DFT results

Compound & Symmetry & System & Method & Result \\
\hline
orthorhombic LuSbPNF2 & Pmm2 & m/n superlattice, m = 1, n = 1 & PET-MAD-S 1.6 (machine-learned potential) & ΔHf -1.75 eV per atom \\
monoclinic Ga3InAs2SbP & Pm & m/n superlattice, m = 2, n = 2 & PBEsol & D_calc 5.253 g/cm³; mean nearest-neighbour distance 2.466 angstrom; unit-cell parameter a 7.131 angstrom; b lattice parameter 4.104 angstrom; c-axis lattice parameter 13.54 angstrom; conventional-cell β 90.15 ° \\